Q: What does r2SCAN+D3(BJ)-ATM give for the (110) surface of vacancy-ordered double perovskite Cs2PtBr6 (space group Fm-3m) (15.0 Å film)?
A: The electron affinity χ is 5.11 eV.